DFT results

formula  space group  system  theory  distance from the Ni atom to its nearest neighbour, P (charge +2) [Å]  distance from the Ni atom to its nearest neighbour, P (charge +1) [Å]  distance from the Ni atom to its nearest neighbour, P (charge 0) [Å]
InAl3P4  P-43m  interstitial Ni, an ordered alloy  HSE  2.31  2.27  2.28